r2SCAN+rVV10 predicts that amorphous Ge38Se34S28 (at.%) (remark: a learned potential made the glass) has a constant-volume specific heat (harmonic approximation, 500 K) of 0.381 kJ/(kg K) and a constant-volume specific heat (harmonic approximation, 600 K) of 0.385 kJ/(kg K).